First-principles data

Task: estimate the SevenNet-0 (machine-learned potential) result for Zr3TiCo4Ni4Zn4 [I-42m] (remark: doubtful: it relaxed to a cell whose proportions differ from the given one's by over 8%).
Answer: bulk modulus 150 GPa

Q: What does PET-OMAD-S (machine-learned potential) give for MgZnPb6S8 [P-1]?
A: The bulk modulus is 43 GPa.

Q: What does r²SCAN give for Rb2CdNiF6 [Fm-3m] (remark: not the ground state)?
A: The bulk modulus is 76 GPa.

Task: estimate the MACE-MPA-0 (machine-learned potential) result for Ba3ScO [Pm-3m].
Answer: bulk modulus 23 GPa

Q: What does PET-OMat-S (machine-learned potential) give for Ca6PdBi2 [P-62m]?
A: The bulk modulus is 32 GPa.

Q: What does MACE-MPA-0 (machine-learned potential) give for Mg2Ge2S3Te3 [Cm] (remark: doubtful: it relaxed to a cell whose proportions differ from the given one's by over 8%)?
A: The bulk modulus is 25 GPa.

Task: estimate the PBEsol result for SrNiAgGe [P4/nmm].
Answer: bulk modulus 54 GPa

Q: What does SevenNet-l3i5+D3(BJ) (machine-learned potential) give for Rb3KGa4H4 [Pm]?
A: The bulk modulus is 31 GPa.

Q: What does PET-OMat-S (machine-learned potential) give for Y2C3N6 [C2/m]?
A: The bulk modulus is 98 GPa.

Task: estimate the PET-OMat-S (machine-learned potential) result for Ta3TiMo5 [Cm].
Answer: bulk modulus 212 GPa

Q: What does PET-OMAD-S (machine-learned potential) give for CuAg3Ge2S6 [P1]?
A: The bulk modulus is 64 GPa.

Q: What does PBEsol give for CsAsS3 [Immm]?
A: The bulk modulus is 9 GPa.

Q: What does MACE-MPA-0 (machine-learned potential) give for Co4CuAl5 [P4/mmm]?
A: The bulk modulus is 176 GPa.

Task: estimate the r²SCAN result for Pt2Ni3Cu [P4/mmm] (remark: doubtful).
Answer: bulk modulus 214 GPa

Q: What does MACE-MPA-0 (machine-learned potential) give for Nb2MoW5 [Immm]?
A: The bulk modulus is 321 GPa.

Q: What does SevenNet-l3i5 (machine-learned potential) give for NiTi2O5 [Cmcm]?
A: The bulk modulus is 162 GPa.

Q: What does EAM (force field) give for Co4NiCu [P3m1]?
A: The bulk modulus is 167 GPa.

Q: What does MEAM (force field) give for PtCu6 [R-3]?
A: The bulk modulus is 152 GPa.

Task: estimate the PBEsol result for LaPtNi2Pd2 [Cmmm].
Answer: bulk modulus 163 GPa

Task: estimate the PBEsol result for Ti5Ga2N3 [R-3m].
Answer: bulk modulus 185 GPa

Q: What does PBEsol give for Pb2CdS2Se [I4/mmm]?
A: The bulk modulus is 60 GPa.

Task: estimate the Stillinger-Weber (force field) result for Cd2Hg2ZnSe3S2 [Cm].
Answer: bulk modulus 61 GPa

Q: What does MACE-MPA-0 (machine-learned potential) give for MoFePtNi [I-4m2]?
A: The bulk modulus is 238 GPa.

Task: estimate the PET-OMat-S (machine-learned potential) result for MnFeAs [F-43m].
Answer: bulk modulus 175 GPa